First-principles data

r²SCAN+rVV10 gives Ac₂O₂Te (P-3m1) a DOS effective mass of electrons mde of 0.41 m0, a m*e along the lightest axis of 0.38 m0, a maximum directional electron effective mass of 0.45 m0, a vertical energy gap from the conduction band edge to the next band up of 2.75 eV, a density of states effective mass of holes mdh of 1.88 m0 and a smallest principal effective mass of holes of 0.62 m0. r²SCAN+rVV10 predicts that LaHg₂I₃ (Cmcm) has a DOS effective mass of electrons mde of 2.97 m0, a m*e along the lightest axis of 1.43 m0, a maximum directional electron effective mass of 19.7 m0, a vertical energy gap from the conduction band edge to the next band up of 0.18 eV, a density of states effective mass of holes mdh of 0.53 m0 and a smallest principal effective mass of holes of 0.12 m0.